Computed values

| formula | space group | system | theory | remark | result |
|---|---|---|---|---|---|
| Zn2SnO4 (P4122) with Al on 3.12% of the Zn sites (7.7×10²⁰ cm⁻³) | - | periodic array of neutral dopants, site beside 6 O, at the undoped r2SCAN lattice, no spin-orbit coupling | LAK on r²SCAN geometries | not checked against measurements | root-mean-square matrix element for electron scattering by dopants, multiplied by the cell volume, at wavevector transfer 0.63 Å⁻¹ and 1.11 eV from the band edge 22 eV Å³ |
| Rh2Si | Pnma | Co2Si-type structure, axes b < a < c, in shear on (010) along [100], other stresses relaxed | DFT (r2SCAN) | - | lowest Christoffel eigenvalue ρv² over all propagation directions at 12.2% shear strain 27.9 GPa |
| bixbyite In2O3 | Ia-3 | Ti on In's site next to a vacancy of O, on the In site with 6 O neighbours at a mean 2.19 Å, net spin 1 μB at charge +2 and 0 μB at charge +1, in a metastable form at charge +1 | hybrid DFT (HSE06) | a lower state was found; one charge is never the lowest (negative U); the pair isn't bound at some charges; the host also self-traps holes; such energies were too low in their lab check | photon energy of vertical emission on hole capture at charge +1, if radiative 1.98 eV |
| amorphous SiO2 bearing 2.1 trimethylsiloxy (OSiMe3) groups and 2.1 OH per nm² | - | C atom (in C6H10; bonded to 2 C, and to C of the surface) of reacted 3-hexyne (turned into C7H13 (with CH3 from the slab, on Si)), coverage 0.69 × 10¹⁴ cm⁻² | HSE06 ΔSCF on r²SCAN+rVV10 geometries | its lab check passed, but had no case like this; one small patch, and a learned potential made the glass; the surface is metastable, as it has a lower form; other products may be lower | binding energy Eb of the carbon 1s level with respect to the vacuum level of the surface without adsorbates (calibrated to one measured line) 289.29 eV |
| reaction [Ru(H2O)6]³⁺ + C6H18N4 ⇌ [Ru(C6H18N4)(H2O)2]³⁺ + 4 H2O in aqueous solution | - | ligand, in any protonation state: triethylenetetramine | r²SCAN-D4/SMD//B3LYP-D4 with no outer waters | the same calculation in ωB97M-V/SMD missed its lab check; the method's mean absolute error on like measurements is 10.1 log units | base-10 logarithm of the binding constant K at 25 °C 55.5 |
| amorphous 1:3:6 indium-gallium-zinc oxide | - | O atom (bonded to 4 Zn at 1.93 to 1.95 Å), non-defective cell, melt-quench realization 6 | r²SCAN with semicore states | such values missed their lab check; a learned potential made the glass | ¹⁷O quadrupole coupling constant (C_Q) -1.25 MHz |
| cubic gallium phosphide | - | P_{Ga} defect, charge -1, spin 1/2, about C3v symmetry, nucleus: P with 3 Ga at 2.32 Å, 3.2 Å from the atom with the most spin | DD-PBE0 on HSE06 geometries | - | net unpaired spin inside the atomic Voronoi polyhedron 0.025 electrons |
| ligand-exchange pathway from BBr3 + SiCl4 to BBr2Cl + SiBrCl3 in the gas phase | - | - | ωB97M-V//ωB97X-D3(BJ) | not checked against measurements | enthalpy of activation at 298 K (singlet pathway, from separated reactants) 130.6 kJ/mol |
| wurtzite aluminum nitride | No. 186 | (Be_{Al} + C_{N}) complex, q = +4, point group C1 | PBEsol at r²SCAN's lattice | - | average distance between the defect C and its 2 neighbouring N atoms in a supercell of 72 lattice sites sampled at a single k-point 1.397 Å; average distance between the defect Be and its 2 neighbouring N atoms in a supercell of 72 lattice sites sampled at a single k-point 1.676 Å |
| H diffusion along the coincidence interface of Cu(111) with Ta-terminated WC-type TaN(0001) | - | 4:3 coincidence cell, rotation angle 30°, TaN strained by -0.6% and -0.6% | DFT (PBEsol) | the same calculation in r2SCAN missed its lab check; an idealized interface | activation energy for diffusion along [-101] (including any defect formation energy) 0.47 eV; activation energy for diffusion along [1-21] (including any defect formation energy) 0.47 eV; activation energy in the easiest direction minus the bulk value 0.07 eV; activation enthalpy of s·δ·Dgb relative to volume diffusion, lowest-energy direction -0.50 eV |
| β-ZrF4(100) plus one ZrF4 formula unit | - | ligand transfer F* + B(CH3)3 → CH3* + BF(CH3)2, which hands CH3 to the added Zr atom (originally bonded to 6 F), in-plane supercell area: 1.54 nm2 | r²SCAN+rVV10 | - | r(C-Zr) at the TS, bond formed 2.28 Å; r(B-F) at the TS, bond formed 1.43 Å; B-C separation at the saddle point (bond broken in the reaction) 2.39 Å; F-Zr separation at the saddle point (bond broken in the reaction) 2.18 Å; lower bound for the TS imaginary mode (magnitude) 153 cm⁻¹ |
| iridium oxide | No. 136 | Co_{O} defect, chemical-potential range limited by precipitation of the pure elements or by vacancies forming spontaneously, without other compounds as competing phases | optB86b-vdW on r²SCAN geometries | not checked against measurements | heat of solution of bulk cobalt at the Ir-rich limit 3.63 eV; heat of solution of bulk cobalt at the O-rich limit 5.05 eV |
| hydrated HF2⁻ cleaving the Si-Si bond of Si(OH)3-SiH2CH3, a cluster model of C-doped Si | - | 3 additional explicit water molecules, 1 M etchant, associative mechanism | B3LYP-D4/C-PCM | this method missed its lab check | increase in Gibbs energy at 25 °C across the pair of points setting the barrier in ωB97M-V 113.6 kJ/mol |
| C2H6(ads) → 2 CH3(ads) on Mo5Si3(110) with Si termination | - | - | harmonic transition-state theory on r²SCAN+rVV10//rev-vdW-DF2 | the same calculation in rev-vdW-DF2 missed its lab check on barriers | decadic logarithm of the forward rate coefficient in s⁻¹ at 200 °C -13.3; decadic logarithm of the forward rate coefficient in s⁻¹ at 300 °C -8.8; decadic logarithm of the forward rate coefficient in s⁻¹ at 400 °C -5.6; lg(k_rev/s⁻¹) at 300 °C, site-normalised, unit coverages -10.3; log10 of the reactive sticking coefficient at 300 °C -20.4 |
| gas-phase dissociative ionization e⁻ + Sb(OH)(OiPr)2 → Sb(OiPr)2 + OH⁺ + 2 e⁻ | - | - | PBE0-D3(BJ)//ωB97X-D3(BJ) | not checked against measurements | thermodynamic energy threshold E_thr at 0 K 16.66 eV |
| single Co interstitial in amorphous SiOₓ, x = 1.75 | - | q = +2, EF = Eg/2 above the VBM, average of the lowest-energy sites of all cells | DD-PBE0 on r²SCAN geometries | not checked against measurements; the glass is a bond-switching model | incorporation energy relative to an isolated Co atom 0.41 eV |
| diamond cubic silicon | No. 227 | Ni_{Si} defect, charge state -1, 1 unpaired electron | DFT (r2SCAN) | rough, as its electronic state depends on the k-points; sensitive to a small gap between the defect's levels | on-site force constant of Ni along the softest direction 9.4 eV/Å²; intermediate principal on-site spring constant k_mid of nickel 11.0 eV/Å²; on-site IFC of Ni (stiffest axis) 15.3 eV/Å² |
| CuInP2S6-type monolayer of CuGaP2Se6 in its polar form | - | dipole aligned upward, vertical external field D/ε0, field positive when up, atoms frozen | HSE06 on r²SCAN+rVV10 geometries | not checked against measurements | calculated band gap Eg under a -2 V/nm external electric field 1.858 eV; calculated band gap Eg under a 0 V/nm external electric field 1.885 eV; calculated band gap Eg under a 2 V/nm external electric field 1.876 eV |
| germanium telluride | No. 160 | polar rhombohedral structure, in uniaxial strain normal to (0001), lateral lattice held | DFT (PBEsol) | - | true stress at 15% tensile strain 3.69 GPa; true stress at 18% tensile strain 3.70 GPa; true stress at 21% tensile strain 3.60 GPa |
| nickel monoaluminide | No. 221 | random substitution of nickel by fluorine, 11.8 defects per 100 lattice sites, i.e. 24% of the Ni sublattice | DFT (PBEsol) | the lattice partly rebuilt itself on relaxing | mass per unit volume 5.21 g/cm3; relative volume difference from the pristine crystal with the same number of sites (uncertain by 0.5 percentage points or more) 4.1 % |
| Pd at the (21-31) twin boundary in hcp Ru | - | one solute atom per 0.93 nm² | DFT (r2SCAN) | this method missed its lab check | minimum segregation energy over all sites, relative to a substitutional site in bulk Ru (negative if bound) -0.54 eV |
| a-In-Zn-O (cation ratio In:Zn = 5:1) | - | In atom (bonded to 5 O at 2.03 to 2.29 Å), non-defective cell, melt-quench realization 3 | r²SCAN with semicore states | such values missed their lab check, which had only other elements; a learned potential made the glass | ¹¹⁵In NQCC (C_Q) -433 MHz |
| the transition state of the gas-phase ligand exchange WH2(O)Cl2 + SiH4 → WH3(O)Cl + SiH3Cl | - | singlet path | ωB97X-V | - | imaginary frequency magnitude 293 cm⁻¹; length of the extra tungsten-silicon bond connecting the two reaction partners 3.07 Å; MBO(W–Si) for the additional bond between reactants 1 and 2 0.22; q_Hirshfeld (first reactant fragment) -0.08 e |
| amorphous In-Zn oxide (In:Zn = 1:5) | - | O atom (bonded to 4 Zn; 3.30 Å from the defect) at an O vacancy holding one H (charge -1; as H on metal; the missing O was bonded to 1 In and 3 Zn; nearest metals Zn at 1.6 Å, Zn at 1.9 Å, In at 2.1 Å, Zn at 2.5 Å and Zn at 3.1 Å) | DFT (r2SCAN) | not checked against measurements; a learned potential made the glass; it may ionize in a larger cell; metals trap two of the electrons, and in HSE06 such forms are almost never as stable as charge +1; without the cell's charged background, about 0.2 eV higher per unit of positive charge; with the core hole its sign may differ | initial-state O 1s core-level shift (CLS) from the mean O binding energy in the defect-free film -0.52 eV; initial-state O 1s core-level binding energy shift relative to the same atom in the defect-free structure -0.12 eV |